First-principles data

Q: What does DFT-PBEsol give for the (110) surface of BaAu2Si (I41/amd) (5.6 Å film)?
A: The work function is 3.8 eV.

Q: What does DFT-HSE06 give for V4GaGeC2 (P-6m2)?
A: The density of states within about 0.2 eV of the Fermi level is 0.308 states/eV per atom.

Task: estimate the DFT-HSE06 result for a neutral As-on-Ge antisite (site 3 of 3) in La2Pd4Ge3As (P4mm) (30-atom cell, from the pure elements) (remark: doubtful: it includes the strain energy of another functional's geometry).
Answer: defect formation energy -0.3 eV

Q: What does SevenNet-0 (machine-learned potential) give for Ca2Mg2Cu (R-3m)?
A: The elastic constant C44 is 9.49 GPa, the Poisson's ratio (Hill average) is 0.331, the longitudinal speed of sound in a polycrystal is 4.488 km/s, the transverse speed of sound in a polycrystal is 2.258 km/s and the elastic Debye temperature is 255.3 K.

Task: estimate the DFT-HSE06 result for a (110) film of MgF2 (about 10 Å thick).
Answer: ionization potential 10.4 eV

Task: estimate the rVV10 result for ordered WTe0.75S1.25 (Cm).
Answer: shear modulus (Hill average) 31.92 GPa, Young's modulus (Hill average) 78.77 GPa, energy of mixing from WS2 and WTe2 in the P63/mmc structure 24.89 meV/atom and Poisson's ratio (Hill average) 0.234

Task: estimate the DFT-r2SCAN result for neutral He in an interstitial position (He(i)) in Rh (27-atom cell, from the pure elements).
Answer: defect formation energy 5.2 eV

Q: What does DFT-r2SCAN give for Ga3Al3N4P2 (P-4m2)?
A: The lattice constant a is 3.412 Å and the lattice constant c is 13.95 Å.